{"compound": "rhombohedral SnSb2Te4(0001)/orthorhombic Sb2S3(100)", "method": "r2SCAN+rVV10", "work of interfacial separation [J/m^2]": 0.224, "smallest cross-interface atomic separation [Å]": 3.61, "interface dipole [eV]": -0.0688}
{"compound": "V on InGaAs2(110)", "method": "r²SCAN", "γ_int [J/m^2]": 0.0814}
{"compound": "amorphous Ca0.6Sr0.4O1 on GaN", "method": "r2SCAN with hybrid band edges", "remark": "a learned potential made the glass; this method failed a lab check: barrier for electrons", "electron injection barrier [eV]": 0.856}
{"compound": "monolayer BiI3 stacked on monolayer HfNBr", "method": "r2SCAN+rVV10", "interfacial binding energy (E_b) [meV/Å²]": 10.7, "vertical distance between the layers [Å]": 3.67, "interface dipole [eV]": 0.0290}
{"compound": "Fm-3m Rh(110) on I-42d CuAlS2(110)", "method": "r2SCAN+rVV10", "remark": "this method failed a lab check: work of separation", "work of interfacial separation [J/m^2]": 2.49}
{"compound": "Os on InAs(001)", "method": "r²SCAN", "γ_int [J/m^2]": 1.88}
{"compound": "TiN(001)–Ta2C(0001) interface", "method": "r2SCAN+rVV10", "work of separation (WoS) [J/m^2]": 2.98, "effective work of adhesion min(W_sep, 2γ_metal) [J/m^2]": 2.98, "Young's contact angle [deg]": 47.7, "interface distance d_int [Å]": 2.21}
{"compound": "I-42d AgInSe2(101) on P63mc AlN(11-20)", "method": "r2SCAN+rVV10 with HSE06 band edges", "valence band offset ΔE_v (positive if lower in AlN) [eV]": 1.19, "conduction band offset ΔE_c (positive if lower in AlN) [eV]": -3.57}
{"compound": "cubic CuCl(110)/orthorhombic Al4CO4(110)", "method": "r2SCAN+rVV10", "work of interfacial separation [J/m^2]": 0.638, "smallest cross-interface atomic separation [Å]": 1.85, "interface dipole [eV]": -0.189}
{"compound": "Cu(111) on Na2O(110) (antifluorite structure)", "method": "r2SCAN+rVV10", "interface distance d_int [Å]": 2.38}
{"compound": "monoclinic Y6C3Se2", "space_group": "C2/m, No. 12", "method": "r²SCAN", "work of adhesion at the interface with Al(111) calculated with the r2SCAN functional [J/m^2]": 1.17}
{"compound": "orthorhombic YNiOs", "space_group": "Imma, No. 74", "method": "r²SCAN", "ΔH_f [eV atom⁻¹]": -0.4}
{"compound": "film of NbW on amorphous HfO2", "method": "r²SCAN", "remark": "a learned potential made the glass; this method failed a lab check: effective work function on HfO₂", "effective work function (EWF) [eV]": 3.78}
{"compound": "hexagonal V2AlC(0001)/orthorhombic Ca2SiO4(010)", "method": "r2SCAN+rVV10", "remark": "this method failed a lab check: work of separation", "work of interfacial separation [J/m^2]": 1.34}
{"compound": "rhombohedral TeO3(11-20) covered by monoclinic ScNbO4(010), fit 2", "method": "r2SCAN+rVV10 with HSE06 band edges", "valence band offset ΔE_v (positive if lower in TeO3) [eV]": 0.476, "conduction band offset ΔE_c (positive if lower in TeO3) [eV]": 2.47}
{"compound": "single-layer WSSe (S side down)/TiTe2 interface", "method": "r2SCAN+rVV10", "unrelaxed work of separation W_sep [J/m^2]": 0.273, "vertical distance between the monolayer and the surface [Å]": 3.54, "WF of the contact [eV]": 5.03, "vacuum level (VL) shift due to the added sheet [eV]": -0.739}
{"compound": "film of cubic Pd(100) on cubic CaSe(100)", "method": "r2SCAN+rVV10 with HSE06 band edges", "remark": "this method failed a lab check: a barrier's change between two metals on one substrate", "φ_Bn [eV]": 1.15, "φ_Bp [eV]": 1.70}
{"compound": "monolayer CH stacked on monolayer PtSeS", "method": "r2SCAN+rVV10 with HSE06 band edges", "remark": "this method failed a lab check: barrier for holes", "valence band offset ΔE_v (positive if lower in CH) [eV]": -1.28}
{"compound": "film of BaY on amorphous SiO2", "method": "r2SCAN with HSE06 band edges", "remark": "a learned potential made the glass; doubtful", "φ_Bp [eV]": 6.51}
{"compound": "hexagonal SrIn2P2(0001)/cubic SrF2(111)", "method": "r2SCAN+rVV10", "work of interfacial separation [J/m^2]": 0.406, "smallest cross-interface atomic separation [Å]": 3.31, "interface dipole [eV]": 0.327}
{"compound": "film of AlPd on amorphous HfO2", "method": "r²SCAN", "remark": "a learned potential made the glass", "work function of the separated electrode [eV]": 4.35, "unrelaxed work of separation [J/m^2]": 1.75}
{"compound": "hexagonal Be(0001)/tetragonal Si3Ge(112) [diamond structure (110)]", "method": "r2SCAN+rVV10", "smallest cross-interface atomic separation [Å]": 2.29, "interface dipole [eV]": 0.844}
{"compound": "orthorhombic Ca2Ga2O5(010) covered by cubic ZnS(110)", "method": "r2SCAN+rVV10 with HSE06 band edges", "valence band offset ΔE_v (positive if lower in Ca2Ga2O5) [eV]": 1.18, "conduction band offset ΔE_c (positive if lower in Ca2Ga2O5) [eV]": 0.582}
{"compound": "W(110) (Im-3m)/rhombohedral MgCN2(01-12)", "method": "r2SCAN+rVV10", "smallest cross-interface atomic separation [Å]": 2.25, "interface dipole [eV]": 1.97}